Simulation summary

a-InGaZnO₄ (cooling rate 3 K/ps), O atom (bonded to 1 In and 3 Zn; 3.05 Å from the defect) at an O vacancy (charge +2; the missing O was bonded to 2 In and 1 Ga; nearest metals In at 2.5 Å, In at 2.6 Å, Ga at 2.6 Å, Ga at 3.2 Å and Zn at 3.2 Å) by r2SCAN meta-GGA (remark: such values missed their lab check; a learned potential made the glass) -> quadrupole coupling C_Q of ¹⁷O 3.58 MHz, field-gradient asymmetry η 0.16
H_i in a-Ga₂O₃, sample-averaged by HSE06 (relaxed in HSE06) (remark: a learned potential made the glass; not checked against measurements; the RPA puts such levels lower in energy) -> transition level below conduction band (+1/-1, between each charge's most stable site, counting only the hydride at -1) -0.13 eV, transition level below conduction band (+1/-1, between each charge's most stable site) 0.02 eV
bilayer of H-MoSTe (Te-Mo-S from the bottom) on WSe2 in AbA BcB stacking, stacking listed bottom to top, anions in uppercase, layers strained to a common in-plane lattice constant by optB86b-vdW (remark: not checked against measurements) -> valence band maximum relative to the vacuum above -6.125 eV, conduction band minimum relative to the vacuum above -5.187 eV
reaction CO* → C* + O* on Ir(111) precovered with 3.9 CH per nm², A = 1.03 nm² by r2SCAN+rVV10//rev-vdW-DF2 (remark: the same calculation in rev-vdW-DF2 missed its lab check on clean surfaces' barriers) -> activation barrier from the adsorbed reactant 3.56 eV, reverse activation barrier from the separately adsorbed products 1.93 eV, energy of the transition state relative to the gas-phase reactant 1.31 eV, energy of the transition state less that on the clean surface, both relative to the gas 0.49 eV
gas-phase dissociative ionization e⁻ + W(NtBu)2(NMe2)2 → W(NtBu)(NMe2)2⁺ + NtBu + 2 e⁻ by r2SCAN-D4//ωB97X-D3(BJ) (remark: not checked against measurements) -> thermochemical threshold energy at 0 K 10.86 eV
gas-phase dissociative ionization e⁻ + IrCp(CO)(PF3) → IrCp(PF3)⁺ + CO + 2 e⁻ by PBE0-D3(BJ)//ωB97X-D3(BJ) (remark: not checked against measurements) -> thermochemical threshold energy at 0 K 10.09 eV
Cl on As's site in free-standing monolayer arsenene (buckled honeycomb) by rev-vdW-DF2 -> most stable charge with Fermi level in mid gap 0.00 e
β polymorph of Si₃N₄ with 4.5 NH₂ and 4.5 NH per nm² on its (101̄0) facet, recoil ejection of Si(NH2) from the surface, 18.95 eV center-of-mass recoil of Si(NH₂) along the outward normal, with its Si atom 2.23 Å below the highest atom and 3 Si-N bonds to the substrate, cell area 1.32 nm², T = 0 K, one trajectory by r2SCAN molecular dynamics -> gain in potential energy (at 5.92 fs) 2.28 eV, gain in potential energy (at 11.97 fs) 6.07 eV, gain in potential energy (at 19.59 fs) 9.94 eV, gain in potential energy (at 29.4 fs) 12.27 eV, gain in potential energy (at 40.43 fs) 13.02 eV, gain in potential energy (at 52.43 fs) 12.86 eV
HZO in Pc, W_{Hf}–Oᵢ, ordered alloy, lowest-energy configuration for each charge state by r2SCAN meta-GGA (remark: the supercell may bias an open shell's anisotropy; not checked against measurements) -> slope of the formation energy with tensile biaxial strain in the (001) plane (charge -1, Fermi level at the valence band top) -42 meV/%, slope of the formation energy with tensile strain under uniaxial stress along [100] (charge -1, Fermi level at the valence band top) -23 meV/%
gaseous MoCl2(PMe3)⁻, sextet, anion of: dichloro(trimethylphosphine)molybdenum by B2GP-PLYP-D3(BJ)//ωB97X-D3(BJ) (remark: a ground state's spin is unsure) -> electronic energy of the quartet relative to the sextet -0.13 eV
a-InGaO (In:Ga = 1:2), Ga atom (bonded to 4 O; 2.62 Å from the defect) at interstitial H (charge +1; as a hydroxyl; nearest metals Ga at 2.4 Å, In at 2.5 Å, Ga at 2.6 Å, In at 2.7 Å and Ga at 2.8 Å) by HSE06 on r2SCAN geometries (remark: such values missed their lab check; a learned potential made the glass) -> quadrupole coupling C_Q of ⁷¹Ga -13.3 MHz
isolated neutral Br–Sr atom pair, lowest state found, impact parameter b = 0, vs. E_cm by scalar-relativistic PBE0 (remark: not checked against measurements) -> distance of closest approach (at 1000 eV) 0.624 Å, distance of closest approach (at 3000 eV) 0.4418 Å
gaseous AlMe3(NMe3), name: trimethyl(trimethylamine)aluminium by ωB97M-V//ωB97X-D3(BJ) (remark: not checked against measurements) -> vertical ionization energy 8.85 eV, adiabatic ionization energy 7.83 eV
silicon, vanadium interstitial defect, charge +1, spin 2, about D2d symmetry, nucleus: V with 10 Si at 2.47 to 2.75 Å, part of the defect and with the most spin by r2SCAN on HSE06 geometries (remark: transition-metal guests' couplings missed their lab check; the ground state is unsure; the orbital term is left out, and may be large) -> isotropic ⁵¹V hyperfine coupling a -9.30 MHz, axial ⁵¹V hyperfine coupling b (A∥ = a + 2b) -9.13 MHz
dissociative electron attachment to gas-phase Rh(PF₃) giving PF₃⁻ and Rh by CCSD(T)//ωB97X-D3(BJ) (remark: not checked against measurements; a ground state's spin is unsure; an atom's spin-orbit lowering may be too small) -> thermochemical threshold energy at 0 K 2.68 eV
a-TiO₂ (4.1 OH/nm²), reaction O-H* + Ru(EtCp)2 → O-Ru(EtCp)* + EtCpH (Ru(EtCp)2 = bis(ethylcyclopentadienyl)ruthenium) at a full inhibitor layer of butanethiol (bound by BuSH + OH* → C4H9S* + H2O; 2.7 per nm²), supercell area of 1.46 nm² by HSE06-D3(BJ)//r2SCAN+rVV10 (remark: not checked against measurements; one patch of a glass that a learned potential made) -> reaction energy (from the separated reactants to the adsorbed products) 0.79 eV